1. La<sub>2</sub>YThN<sub>4</sub> (Imma): r2SCAN volume per atom 17.2 Å^3/atom
2. Cs<sub>2</sub>GeCl<sub>4</sub> (Fmm2), (100) surface: r²SCAN+rVV10 surface energy per unit area 0.16 J m-2
3. AcSeF (P4/nmm): HSE06 E<sub>form</sub> -3.27 eV atom⁻¹
4. La<sub>4</sub>ON (P4/nmm): r2SCAN B<sub>0</sub> 55 GPa